DFT results

We ran PBEsol on YAlO3 (yttrium orthoaluminate) (space group Imma, no. 74) and found that its directionally averaged hole effective mass (harmonic mean) is 0.996 m₀.
We ran PBEsol+D3(BJ) on ordered Hg0.5Zn0.5S (space group Cm, no. 8) and found that its directionally averaged hole effective mass (harmonic mean) is 0.264 m₀.
When cubic zirconia (under 1.5 GPa pressure) is calculated with PBEsol, the directionally averaged hole effective mass (harmonic mean) is 0.696 m₀.
When SnGe3O8 (space group C2/m) (+1% uniaxial strain along [001]) is calculated with RPBE, the directionally averaged hole effective mass (harmonic mean) is 1.445 m₀.